Computed values

Task: estimate the DFT (r2SCAN) result for CrMnSe2 (P4/mmm).
Answer: magnetic moment 2.25 μB per atom

Q: What does DFT-PBEsol give for barium manganite (BaMnO3) (P63cm) (-0.5% uniaxial strain along [0001])?
A: The magnetic moment is 0.60 μB per atom.

Q: What does DFT (LDA) give for Ba2HfVS6 (P-3m1)?
A: The magnetic moment is 0.00 μB per atom.

Task: estimate the DFT-PBE result for YFe2RhGe2 (Cmmm).
Answer: magnetic moment 0.39 μB per atom

Q: What does DFT-PBE give for WVS2Se2 (P3m1)?
A: The magnetic moment is 0.14 μB per atom.

Q: What does PBE0 give for RbK2Mn2F7 (I4/mmm) (remark: not the ground state)?
A: The magnetic moment is 0.83 μB per atom.

Task: estimate the DFT (LDA) result for Co3Ag3Sn2 (R3m).
Answer: magnetic moment 0.43 μB per atom

Q: What does DFT-PBE give for MnSiCO (Cm) (-1.5% biaxial strain in the (001) plane)?
A: The magnetic moment is 0.00 μB per atom.

Q: What does DFT-PBEsol give for Ti2CrMoAl12 (P4/mmm) (+0.75% uniaxial strain along [100])?
A: The magnetic moment is 0.10 μB per atom.

Q: What does DFT (r2SCAN) give for MnNi (Amm2) (+3% uniaxial strain along [010], other dimensions held)?
A: The magnetic moment is 0.00 μB per atom.

Task: estimate the PBE+U result for Ba3FeV2O9 (P63/mmc).
Answer: magnetic moment 0.27 μB per atom

Task: estimate the HSEsol result for MoVS4 (P-6m2).
Answer: magnetic moment 0.17 μB per atom

Q: What does DFT (LDA) give for CoCdCr4O8 (F-43m) (remark: not the ground state)?
A: The magnetic moment is 1.06 μB per atom.

Q: What does DFT (LDA) give for MnNbAs2 (P-3m1) (-1% biaxial strain in the (0001) plane)?
A: The magnetic moment is 0.49 μB per atom.

When FeF2 (amorphous) is measured, the saturation moment per atom is 1.3 μB (film, approximate; saturated at high field, below 21 K, magnetization).
Task: estimate the DFT-PBEsol result for rutile FeF2 (P42/mnm) (on the lattice of MnF2).
Answer: magnetic moment 1.33 μB per atom

Q: What does optB86b-vdW give for Ba2TiRuO6 (Fm-3m)?
A: The magnetic moment is 0.20 μB per atom.